Relaxed structures from a DFT study of SiCl3I adsorbed on Mo/Si-terminated tetragonal MoSi2(110)

They can include metastable forms and reference structures, such as a clean host or a free molecule. Learned potentials proposed many of the starting structures, and made any amorphous part.

A slab (Cl3IMo28Si57), relaxed in rev-vdW-DF2 with the first 42 atoms held:
89
Lattice="12.0174 0 0 -6.0044 10.4182 0 0 0 25" pbc="T T F"
Si 10.746 0.245 6
Mo 8.155 0.744 6
Si 5.564 1.243 6
Si 3.021 1.733 6
Mo 0.43 2.232 6
Si 9.857 2.732 6
Si 7.314 3.222 6
Mo 4.723 3.721 6
Si 2.132 4.22 6
Si -0.411 4.71 6
Mo -3.002 5.209 6
Si 6.424 5.708 6
Si 3.881 6.198 6
Mo 1.29 6.697 6
Si -1.301 7.197 6
Si -3.844 7.686 6
Mo 5.583 8.186 6
Si 2.992 8.685 6
Si 0.449 9.175 6
Mo -2.142 9.674 6
Si -4.733 10.173 6
Mo 0 0 8.274
Si 9.426 0.499 8.274
Si 6.884 0.989 8.274
Mo 4.293 1.488 8.274
Si 1.702 1.988 8.274
Si -0.841 2.477 8.274
Mo 8.585 2.977 8.274
Si 5.994 3.476 8.274
Si 3.451 3.966 8.274
Mo 0.86 4.465 8.274
Si -1.731 4.964 8.274
Si 7.744 5.454 8.274
Mo 5.153 5.953 8.274
Si 2.562 6.452 8.274
Si 0.019 6.942 8.274
Mo -2.572 7.441 8.274
Si 6.854 7.941 8.274
Si 4.312 8.431 8.274
Mo 1.721 8.93 8.274
Si -0.871 9.429 8.274
Si -3.413 9.919 8.274
Mo 8.161 0.744 10.51
Mo 0.432 2.246 10.522
Mo -3.001 5.206 10.512
Mo 1.289 6.688 10.521
Mo 5.585 8.176 10.525
Mo -2.136 9.682 10.522
Si 10.748 0.245 10.56
Si 5.57 1.239 10.573
Si 3.027 1.737 10.579
Si 9.859 2.731 10.568
Si 7.319 3.219 10.556
Mo 4.723 3.721 10.55
Si 2.132 4.22 10.595
Si -0.419 4.712 10.569
Si 6.431 5.71 10.575
Si 3.888 6.193 10.578
Si -1.298 7.196 10.561
Si -3.844 7.686 10.567
Si 2.997 8.684 10.563
Si 0.451 9.175 10.567
Si -4.73 10.174 10.557
Mo 0.008 0.01 12.705
Mo 8.58 2.968 12.719
Mo -2.564 7.443 12.711
Mo 1.728 8.922 12.714
Si 9.409 0.502 12.822
Si 6.92 0.971 12.808
Mo 4.298 1.461 12.778
Si 1.674 1.982 12.79
Si -0.831 2.454 12.818
Si 6 3.475 12.772
Mo 0.838 4.47 12.775
Si -1.764 4.96 12.826
Si 7.791 5.457 12.819
Mo 5.168 5.977 12.781
Si 2.54 6.46 12.787
Si 0.039 6.97 12.815
Si 6.841 7.967 12.822
Si 4.341 8.462 12.82
Si -0.889 9.406 12.821
Si -3.399 9.891 12.816
Si 3.453 3.971 12.998
Cl 4.242 1.671 15.306
Cl 5.032 5.821 15.314
Si 3.628 3.942 15.49
I 0.933 4.459 15.625
Cl 3.892 3.885 17.579

A slab (Cl3IMo28Si57), relaxed in rev-vdW-DF2 with the first 42 atoms held:
89
Lattice="12.0174 0 0 -6.0044 10.4182 0 0 0 25" pbc="T T F"
Si 10.746 0.245 6
Mo 8.155 0.744 6
Si 5.564 1.243 6
Si 3.021 1.733 6
Mo 0.43 2.232 6
Si 9.857 2.732 6
Si 7.314 3.222 6
Mo 4.723 3.721 6
Si 2.132 4.22 6
Si -0.411 4.71 6
Mo -3.002 5.209 6
Si 6.424 5.708 6
Si 3.881 6.198 6
Mo 1.29 6.697 6
Si -1.301 7.197 6
Si -3.844 7.686 6
Mo 5.583 8.186 6
Si 2.992 8.685 6
Si 0.449 9.175 6
Mo -2.142 9.674 6
Si -4.733 10.173 6
Mo 0 0 8.274
Si 9.426 0.499 8.274
Si 6.884 0.989 8.274
Mo 4.293 1.488 8.274
Si 1.702 1.988 8.274
Si -0.841 2.477 8.274
Mo 8.585 2.977 8.274
Si 5.994 3.476 8.274
Si 3.451 3.966 8.274
Mo 0.86 4.465 8.274
Si -1.731 4.964 8.274
Si 7.744 5.454 8.274
Mo 5.153 5.953 8.274
Si 2.562 6.452 8.274
Si 0.019 6.942 8.274
Mo -2.572 7.441 8.274
Si 6.854 7.941 8.274
Si 4.312 8.431 8.274
Mo 1.721 8.93 8.274
Si -0.871 9.429 8.274
Si -3.413 9.919 8.274
Mo 0.433 2.229 10.515
Mo 4.718 3.711 10.521
Mo 9.016 5.199 10.524
Mo 1.296 6.704 10.523
Mo 5.588 8.187 10.511
Mo -2.142 9.69 10.521
Si 10.75 0.244 10.562
Mo 8.157 0.744 10.552
Si 5.561 1.244 10.595
Si 3.014 1.736 10.572
Si 9.865 2.733 10.575
Si 7.323 3.218 10.574
Si 2.133 4.219 10.563
Si -0.412 4.708 10.567
Si 6.427 5.71 10.561
Si 3.882 6.2 10.567
Si -1.3 7.196 10.555
Si -3.843 7.688 10.559
Si 2.999 8.681 10.573
Si 0.457 9.176 10.575
Si -4.731 10.173 10.57
Mo 0.865 4.465 12.712
Mo 5.156 5.949 12.713
Mo -2.567 7.451 12.703
Mo 6.007 10.413 12.722
Si 9.424 0.5 12.796
Mo 4.285 1.492 12.785
Si 1.671 1.985 12.831
Si -0.8 2.479 12.822
Mo 8.59 3.005 12.782
Si 5.974 3.498 12.768
Si 3.47 3.99 12.82
Si -1.748 4.993 12.823
Si 7.769 5.492 12.815
Si 2.54 6.428 12.824
Si 0.029 6.908 12.812
Si 6.834 7.946 12.823
Si 4.342 8.42 12.811
Mo 1.716 8.902 12.778
Si -0.899 9.411 12.771
Si -3.402 9.899 12.822
Si 6.895 0.992 12.959
Cl 4.528 1.44 15.338
Cl 8.291 2.924 15.293
Cl 1.49 9.105 15.288
Si 6.832 1.006 15.427
I 6.933 0.984 17.935
